Simulation summary

amorphous InGaZnO$_{4}$ generated with a cooling rate of 3 K/ps, Zn atom (bonded to 4 O; 2.42 Å from the defect) (the higher in shift of 2 such) at interstitial H (charge +1; as a hydroxyl; nearest metals Ga at 2.2 Å, Zn at 2.4 Å, Zn at 2.4 Å, Zn at 2.5 Å and In at 2.7 Å); r2SCAN meta-GGA (remark: not checked against measurements; a learned potential made the glass; without the cell's charged background, about 0.2 eV higher per unit of positive charge; with the core hole its sign may differ); initial-state Zn 1s binding-energy shift (relative to its element's mean in the defect-free film) 0.12 eV; initial-state Zn 1s binding-energy shift (relative to the same atom without the defect) 0.17 eV
amorphous In-Ga-Zn oxide (In:Ga:Zn = 1:3:6), Zn atom (bonded to 4 O; 3.19 Å from the defect) at an O vacancy (charge +2; the missing O was bonded to 1 Ga and 3 Zn; nearest metals Zn at 2.3 Å, Zn at 2.5 Å, Zn at 2.6 Å, Ga at 2.8 Å and Zn at 3.2 Å); r2SCAN meta-GGA (remark: not checked against measurements; a learned potential made the glass; includes a lasting rearrangement of the glass; without the cell's charged background, about 0.2 eV higher per unit of positive charge; with the core hole its sign may differ); initial-state Zn 1s binding-energy shift (relative to its element's mean in the defect-free film) -0.02 eV; initial-state Zn 1s binding-energy shift (relative to the same atom without the defect) -0.02 eV